Crystal & System & Theory & Remark & Lowest principal value of the migration dipole tensor, P_saddle − ⟨P_ground⟩ with the ground state averaged over its orientations (positive when it dilates the lattice) [eV] & ΔP_2 (ΔP_1 ≤ ΔP_2 ≤ ΔP_3), principal values of the saddle-point elastic dipole minus the orientation-averaged ground-state dipole, positive = expansive [eV] & ΔP_max, largest principal elastic dipole of the transition state after subtracting the orientation-averaged ground-state dipole (positive for dilatation of the crystal) [eV] \\
\hline
cubic BN & diffusion of interstitial K, path: the lowest for long-range travel, charge +1 & PBEsol & a rival form or path lies close; not checked against measurements & -14.5 & -14.1 & 43.8 \\